Calculated properties

Calculations on CuAsO4 (I41md) with DFT-r2SCAN yield a net magnetic moment μ of 0.00 μB per atom.
Calculations on Y$_{4}$PtTe$_{2}$S (P2/m) with r²SCAN+rVV10 yield a stiffness coefficient c$_{11}$ of 115 GPa, a stiffness coefficient c$_{12}$ of 41.0 GPa, a stiffness coefficient c$_{13}$ of 46.2 GPa, a stiffness coefficient c$_{22}$ of 124 GPa, a stiffness coefficient c$_{23}$ of 51.4 GPa and a stiffness coefficient c$_{33}$ of 111 GPa.
With DFT-r2SCAN, we obtain for the lanthanum aluminum germanide La$_{3}$AlGe$_{3}$ (Imm2) a stiffness coefficient c$_{44}$ of 41.8 GPa, a stiffness coefficient c$_{55}$ of 34.7 GPa and a stiffness coefficient c$_{66}$ of 66.4 GPa.
With DFT-r2SCAN, we obtain for the thulium ruthenium germanide TmRu$_{2}$Ge$_{2}$ (I4/mmm) a stiffness coefficient c$_{11}$ of 239 GPa, a stiffness coefficient c$_{12}$ of 121 GPa, a stiffness coefficient c$_{13}$ of 107 GPa, a stiffness coefficient c$_{33}$ of 234 GPa, a stiffness coefficient c$_{44}$ of 52.5 GPa and a stiffness coefficient c$_{66}$ of 92.8 GPa.
With DFT-r2SCAN, we obtain for the sodium barium tin oxide Na$_{2}$BaSnO$_{4}$ (I-42m) a m$_{e}$* (∥ ab) of 0.44 m₀ and a m$_{e}$* along c of 0.38 m₀.
With DFT-r2SCAN, we obtain for the scandium iron carbide Sc$_{3}$FeC$_{3}$ (Cmcm) a calculated band gap of 0.00 eV.
With r²SCAN+U, we obtain for the francium manganese fluoride Fr$_{3}$MnF$_{6}$ (I4/mmm) a formation energy of -2.91 eV per atom.
With DFT-r2SCAN, we obtain for intermetallic V$_{2}$Co$_{2}$Pd (P4/mbm) a mean ε2 over 800–2500 nm (interband only, no Drude term) of 49.